Computed values

| Crystal | Symmetry | System | Method | Result |
|---|---|---|---|---|
| Tl2Ba5Mn5(SO4)12 | P2, #3 | gap: own, wavelength: 589, thickness: 500 | r2SCAN+U | calculated absorption onset offset E_onset − Eg 1.23 eV; calculated Kane energy at the minimum direct band gap 0.00 eV; refractive index n (λ = 589 nm) 1.74; birefringence Δn at 589 nm 0.035 |
| AgIn8Al7O24 | P-6m2, #187 | - | r2SCANh | calculated Eg^SOC 1.68 eV; ρ 6.03 g/cm3; energy relative to competing phases 65 meV/atom |
| Li23Zr12N23 | P31m | - | DFT (r2SCAN) | magnetic moment per atom 0.0 Bohr magnetons per atom |
| AcNiC2 | Amm2 | - | DFT (r2SCAN) | ρ 8.56 g/cm3; energy relative to competing phases 4 meV/atom; E_coh 6.09 eV per atom; density of states at the Fermi energy 0.49 per eV per atom |